ScPt3B (P4mm) was studied in DFT-r2SCAN, where its volume equals 15.0 Å^3/atom. ordered CaSn0.5Ge0.5Te2 (Cm) was studied in DFT-r2SCAN, where its magnetic moment per atom equals 0.00 μB per atom. Within DFT-r2SCAN, CuBe2GaSe4 (I-42m) is found to have a magnetic moment per atom of 0.00 μB per atom. Within DFT-r2SCAN, Cs3CdGaO4 (P2_12_12_1) is found to have a theoretical density of 5.30 g/cm³, an E_hull (compound itself excluded from the hull) of -21 meV atom⁻¹ and a crystal binding energy relative to isolated atoms of 3.55 eV per atom. SnGe5O12 (P-31m) was studied in DFT-r2SCAN, where its formation energy per atom equals -1.75 eV per atom. Within DFT-r2SCAN, ScTi2W3C6 (R3m) is found to have a magnetic moment per atom of 0.00 μB per atom. Within DFT-HSE06, HgW6O18 (P6) is found to have a volume of 13.8 Å^3/atom. Within r²SCAN+U, InMoO4 (Cmmm) is found to have a volume of 12.1 Å^3/atom. Hf2N (1 1 1) (P4_2/mnm) was studied in DFT-r2SCAN, where its work function φ equals 4.06 eV. BaBiFeTiO6 (Pmc2_1) was studied in r²SCAN+U, with HSE06's ε∞, where its maximum piezoelectric voltage constant g33 equals 143.2 mV m/N, its max. k_t² equals 36.1 %, its max. thickness-shear k² equals 43.8 % and its maximum piezoelectric energy-harvesting FOM (e31,f)²/(ε_0ε_r) equals 26.3 GPa. Within DFT-r2SCAN, ScGe2 (Cmcm) (spin-orbit: if heavy) is found to have a line resistivity at 8 nm linewidth and 300 K (square cross-section, r2SCAN with any spin-orbit coupling correction) of 24.4 uOhm cm. Within AMSET without the carriers' screening of phonons (r²SCAN's bands fitted to HSE06's, with spin-orbit coupling), LiInSb4 (F222) (temperature: 600, bands: hse06, carriers: electrons, doping: 19) is found to have an inverse electron lifetime due to polar phonons in the impurity-free crystal at 600 K of 23.1 per ps and an n-type Seebeck coefficient S (10¹⁹ cm⁻³, 600 K, AMSET) of -330 μV/K. ordered Sn0.5Ge0.5S (R3m) (temperature: 900, bands: hse06, carriers: holes, doping: 19) was studied in r²SCAN's bands fitted to HSE06's (with spin-orbit coupling), where its band-gap energy of the bands employed, from HSE06 with spin-orbit coupling (SOC) equals 1.23 eV. Within DFT-r2SCAN, Ti4Si2N7 (P-3m1) is found to have a bulk modulus of 127 GPa. Li2CuAs (F-43m) (carriers: holes, per-atom: 0.1) was studied in DFT-r2SCAN, where its superconducting Tc at 0.1 holes/atom (r2SCAN) equals 0.0 K, its Tc (anisotropic, r2SCAN, 0.1 holes/atom) equals 0.0 K, its r2SCAN λep at a hole doping of 0.1 h⁺/atom equals 0.22 and its logarithmic average frequency of the Eliashberg function α²F(ω) from r2SCAN with 0.1 doped holes per atom equals 18.2 meV. PbThMo10Re2Se4S12 (P-1) was studied in DFT-r2SCAN, where its volume equals 19.2 Å^3/atom. Within DFT-HSE06, Na3Li2CaNbNiAs4 (P1) is found to have a calculated band gap Eg of 1.04 eV. Lu2HfN3 (P-3m1) (spin-orbit: if heavy) was studied in the Boltzmann equation for a metal (on r²SCAN's electron-phonon coupling, with PBEsol's spin-orbit correction), where its phonon contribution to the electrical resistivity at 300 K at the r2SCAN level, with any spin-orbit coupling (SOC) correction included equals 16.26 uOhm cm, its lowest principal resistivity ρ_min at 300 K (phonon scattering only) equals 14.30 uOhm cm, its electrical resistivity anisotropy ratio (max/min) equals 1.56, its r2SCAN electron mean free path at 300 K, including any spin-orbit correction equals 10.5 nm, its electron Drude lifetime τD at T = 300 K from r2SCAN, with spin–orbit correction if any equals 11.1 fs and its line resistivity at 8 nm linewidth and 300 K (square cross-section, r2SCAN with any spin-orbit coupling correction) equals 31.8 uOhm cm. wurtzite AlN (temperature: 300, grain: 20, mass of: Al, mass: 63.2) was studied in Boltzmann equation in r²SCAN+rVV10, with Al's mass set to 63.2, where its Tr(κph)/3 at T = 300 K from the phonon Boltzmann equation at the r2SCAN level, with one atomic species assigned a different mass equals 301.89 W/mK, its maximum directional κL at 300 K from the r2SCAN phonon Boltzmann transport equation with one element's mass modified equals 310.77 W/mK, its κ_lat along the lowest-conductivity axis (T = 300 K, BTE, r²SCAN, mass of one atomic species changed) equals 284.15 W/mK, its lattice thermal conductivity anisotropy κ_max/κ_min at 300 K with one element's mass changed (BTE, r2SCAN) equals 1.09, its mean phonon thermal conductivity of the isotopically pure crystal at 300 K from the Boltzmann transport equation in r2SCAN, with the mass of one element altered equals 302.16 W/mK and its mean fractional linewidth ⟨Γ/ω⟩ at T = 300 K from the phonon BTE (r2SCAN, one element assigned a different mass) equals 0.27 %. Within DFT-r2SCAN, CsTl3Sn4S6 (P21) is found to have a rigidity modulus of 5 GPa and an E-modulus of 15 GPa. V6SiC3 (P2_1/m) was studied in r²SCAN, quasi-harmonic to first order, where its direction-averaged linear expansion coefficient αL(300 K) computed with the r2SCAN functional equals 6.0 ppm/°C, its linear thermal expansivity α averaged from 300 K to 1000 K using the r2SCAN meta-GGA equals 7.3 ppm/°C, its r2SCAN-calculated mean Grüneisen constant at 300 K equals 1.44 and its (∂P/∂T)_V at 300 K (r2SCAN) equals 4.24 MPa/K. Ca2Mg2Zn15 (10-11) (R-3m) was studied in DFT-r2SCAN, where its surface formation energy equals 1.02 J m-2. ordered W0.25Mo0.75Te2 (10-17) (R3m) was studied in r²SCAN+rVV10 (remark: may be polar), where its surface formation energy equals 0.56 J m-2. RbIr2B2 (I4/mmm) was studied in DFT-r2SCAN, where its volume equals 19.3 Å^3/atom.